Computed values

* formation of RuH(GeH₃)(CO)₄ from Ru(CO)₄ and GeH₄ by gas-phase oxidative addition: ωB97X-D3(BJ) Ru partial charge in the first reactant (Hirshfeld scheme) 0.13 e, length of the reacting Ge–H bond in the second reactant 1.53 Å, Mayer bond order in reactant 2 of the Ge–H bond involved in the reaction 0.96, Ge Hirshfeld charge (reactant 2) 0.24 e